Simulation summary

When Cu2V4O11 in C2/m (element: Cu, temperature: 600, vacancies: 4) is calculated with PET-MAD corrected by r2SCAN+U, by classical dynamics (remark: perhaps an upper limit), the log10 of Cu's tracer diffusion coefficient (or its upper limit) at 600 K with 4% of its sites empty, in dynamics under a potential corrected by DFT is -6.47 cm²/s.